| crystal | case | method | remark | nuclear quadrupole coupling constant C_Q of ⁶⁷Zn [MHz] | electric field gradient asymmetry parameter |
|---|---|---|---|---|---|
| amorphous InGaZnO4 of low density (5.53 g/cm³) | Zn atom (bonded to 4 O; 3.61 Å from the defect) at interstitial H (charge +1; as a hydroxyl; nearest metals In at 2.6 Å, In at 2.6 Å, In at 2.7 Å, Ga at 2.8 Å and Ga at 2.8 Å) | DFT (r2SCAN) | such values missed their lab check; a learned potential made the glass; includes a lasting rearrangement of the glass | 32.0 | 0.56 |